Calculated properties

Task: estimate the DFT-PBEsol result for Ir randomly substituted for Ru in hexagonal ruthenium (space group P6₃/mmc, no. 194) (25.0 per 100 lattice sites).
Answer: typical spacing from one iridium atom to the closest other iridium atom 2.66 angstrom, typical separation of Ir from its nearest Ru neighbour 2.63 angstrom and typical spacing from one ruthenium atom to the closest other ruthenium atom 2.62 angstrom